Calculations on AgMn2InTe4 (I-42m, No. 121) with r2SCAN+rVV10 yield an rms thermal displacement of Te atoms parallel to c at 298 K of 0.136 Å and a Te RMS displacement ⊥ c at 298 K of 0.135 Å. Calculations on Rb2Zr3OF12 (R-3m) with r2SCAN yield an rms thermal displacement of F atoms parallel to c at 298 K of 0.110 Å and a F RMS displacement ⊥ c at 298 K of 0.106 Å.